Task: estimate the r2SCAN+rVV10 result for half-Heusler BiNiY ((001)-plane biaxial strain: -1.5%).
Answer: lowest optical phonon at the zone centre (negative if imaginary) 150.6 cm⁻¹

Q: What does PBE give for Al2As3Ga3Sb2 (space group I-4m2, no. 119) (pressure: 6 GPa)?
A: The lowest optical phonon at the zone centre (negative if imaginary) is 45.25 cm⁻¹.

Q: What does PBEsol give for a sheet of BiInSe3 (+3% biaxial strain in its plane)?
A: The lowest optical phonon at the zone centre (negative if imaginary) is 30.98 cm⁻¹.

Task: estimate the GFN1-xTB (tight binding) result for a 2D form of tungsten disulfide (biaxial strain ε_∥ = +3%).
Answer: lowest optical phonon at the zone centre (negative if imaginary) 295.8 cm⁻¹

Task: estimate the PBEsol result for ordered Sc0.5In0.5N (space group R-3m, no. 166) (ε_biax = +2.4% in the (0001) plane, all other strains zero).
Answer: lowest optical phonon at the zone centre (negative if imaginary) 116.0 cm⁻¹

Q: What does PBEsol give for MgZnO2 (space group Pmn21)?
A: The lowest optical phonon at the zone centre (negative if imaginary) is 109.0 cm⁻¹ and the mean electronic relative permittivity is 3.761.

Task: estimate the r²SCAN result for a 2D form of SeTeW (+2.25% uniaxial strain along the shortest lattice vector).
Answer: lowest optical phonon at the zone centre (negative if imaginary) 138.9 cm⁻¹

Task: estimate the PBEsol result for Sr2TiGeO6 (space group Fm-3m) (on the lattice of Sr2ZrGeO6).
Answer: lowest optical phonon at the zone centre (negative if imaginary) 54.33 cm⁻¹ and mean electronic relative permittivity 5.383

Task: estimate the PBEsol result for CaP2Zn2 (space group P-3m1, no. 164) (ε_biax = +2% in the (0001) plane, all other strains zero).
Answer: lowest optical phonon at the zone centre (negative if imaginary) 84.86 cm⁻¹

Q: What does revPBE give for NaBi (space group P4/mmm) (at 0.5 GPa)?
A: The lowest optical phonon at the zone centre (negative if imaginary) is 98.33 cm⁻¹.

Q: What does rigid-ion Morse (force field) give for magnesium orthosilicate (space group P-3m1, no. 164) ((10-10)-plane biaxial strain: +1.5%)?
A: The lowest optical phonon at the zone centre (negative if imaginary) is 101.0 cm⁻¹.

Task: estimate the MEAM (force field) result for NiCu2 (space group I4/mmm) (+1.6% biaxial strain in the (001) plane).
Answer: lowest optical phonon at the zone centre (negative if imaginary) 146.5 cm⁻¹

Q: What does MACE-MPA-0 (machine-learned potential) give for Al4BaHf (space group F-43m, no. 216)?
A: The lowest optical phonon at the zone centre (negative if imaginary) is 81.24 cm⁻¹.

Q: What does MACE-MPA-0 (machine-learned potential) give for ordered Mg0.5Hg0.5Se (space group R3m, no. 160) (ε_biax = +1.6% in the (0001) plane, all other strains zero)?
A: The lowest optical phonon at the zone centre (negative if imaginary) is 39.11 cm⁻¹.

Q: What does PET-MAD-S 1.6 (machine-learned potential) give for AuInSn2 (space group P-3m1)?
A: The lowest optical phonon at the zone centre (negative if imaginary) is 58.49 cm⁻¹.

Task: estimate the PBEsol result for AlAsGaN (space group P3m1, no. 156) (remark: doubtful: differences from other cells or methods may come from unequal k-meshes, smearings or other settings).
Answer: lowest optical phonon at the zone centre (negative if imaginary) 92.81 cm⁻¹

Q: What does MACE-MPA-0 (machine-learned potential) give for lanthanum scandate (space group Pmm2, no. 25)?
A: The lowest optical phonon at the zone centre (negative if imaginary) is 107.2 cm⁻¹.

Q: What does PBEsol give for wurtzite cadmium selenide?
A: The lowest optical phonon at the zone centre (negative if imaginary) is 33.08 cm⁻¹.

Task: estimate the PET-OMAD-S (machine-learned potential) result for Pt4Si3Zn3 (space group P2/m, no. 10).
Answer: lowest optical phonon at the zone centre (negative if imaginary) 68.25 cm⁻¹

Q: What does PBE give for Ga2NP (space group P-4m2, no. 115) (pressure: 8 GPa)?
A: The lowest optical phonon at the zone centre (negative if imaginary) is 124.6 cm⁻¹.

Task: estimate the PBEsol result for a 2D form of ReSeTe.
Answer: lowest optical phonon at the zone centre (negative if imaginary) 102.5 cm⁻¹

Task: estimate the SevenNet-0 (machine-learned potential) result for AlGa2O6Sc (space group Cm, no. 8).
Answer: lowest optical phonon at the zone centre (negative if imaginary) 103.3 cm⁻¹

Q: What does MACE-MPA-0 (machine-learned potential) give for ordered CdS0.8Se0.2 (space group Immm, no. 71)?
A: The lowest optical phonon at the zone centre (negative if imaginary) is 33.19 cm⁻¹.

Task: estimate the GFN1-xTB (tight binding) result for lonsdaleite germanium.
Answer: lowest optical phonon at the zone centre (negative if imaginary) 48.40 cm⁻¹